{"formula": "CaCuP", "sg": "P63/mmc, no. 194", "xc": "SevenNet-0 (machine-learned potential)", "average volume per atom [Å^3/atom]": 19}
{"formula": "SrAg4PSb", "sg": "R3m, no. 160", "xc": "PET-OMat-S (machine-learned potential)", "min. optical phonon freq. at Γ (imag. as negative) [cm-1]": 26.17}